Computed values

Within HSE06 on r2SCAN geometries, an O atom (neighbours Ga at 1.76 Å (which has 4 O), Zn at 1.96 Å (3 O), Zn at 1.97 Å (3 O); 2.61 Å from the defect) at an O vacancy holding two H (charge 0; as two H on metals; the missing O was bonded to 1 In and 3 Zn; nearest metals Zn at 1.9 Å, In at 2.0 Å, Zn at 2.1 Å, Zn at 2.9 Å and Zn at 3.1 Å) in low-density non-crystalline InGaZnO$_4$ (mass density 4.75 g/cm³) (remark: such values missed their lab check; a learned potential made the glass) is found to have a C_Q(¹⁷O) of -3.63 MHz and a η$_Q$ of 0.48.